At the SevenNet-0 (machine-learned potential) level, VMoPt8 (P4/m) shows an average volume per atom of 15.4 Å^3/atom.

According to WC, Cd6S2SeTe3 (Cm) (remark: doubtful: the gap is so narrow that the bands may be inverted) has an average electron effective mass of 0.05 m0.

At the PBEsol level, CaGa2S4 (I4/m) shows a formation energy of -1.08 eV/atom.

At the SevenNet-0 (machine-learned potential) level, Pb6SSe4Te (P3m1) (-1.2% biaxial strain in the (0001) plane) shows an average volume per atom of 30.1 Å^3/atom.

According to PBEsol, TiNi6P (P4/mmm) has an average volume per atom of 10.7 Å^3/atom.

According to vdW-DF-C09, CoNi2Sn (P4/mmm) has a N(E) within ~0.2 eV of E_F of 1.082 states/eV per atom, an average v_F of 1.630 10⁵ m/s, a spin polarization near E_F of -64.03 % and a maximum site-projected spin moment of 0.740 Bohr magnetons.

At the vdW-DF-cx level, Ca3Sn2O7 (I4/mmm) (at the lattice parameters of Ca3V2O7) shows a calculated smallest direct gap of 4.754 eV.

According to PET-OMat-S (machine-learned potential), TiV4Mo (Cmmm) has a formation energy of -0.02 eV/atom.